First-principles data

When Y2Ni2Pt5Cu [P4/mbm] is calculated with DFT (r2SCAN), the number of electrons in occupied 3d states per Cu atom is 9.7 and the normalized first moment of the occupied Cu 3d projected density of states about EF is -2.40 eV. We ran DFT (r2SCAN) on AuGaPd2Sc4 [R-3m] and found that its number of electrons in occupied 3d states per Sc atom is 1.8, its normalized first moment of the occupied Sc 3d projected density of states about EF is -2.26 eV, its number of electrons in occupied 4d states per Pd atom is 9.3, its normalized first moment of the occupied Pd 4d projected density of states about EF is -3.52 eV, its number of electrons in occupied 5d states per Au atom is 9.6 and its normalized first moment of the occupied Au 5d projected density of states about EF is -5.54 eV. When Ho2LuN3 [P-3m1] is calculated with DFT (r2SCAN), the mean atomic volume is 13.9 Å³/atom. When C14H15N3 [Cc] is calculated with r2SCAN+rVV10, the E_f is -0.04 eV/atom.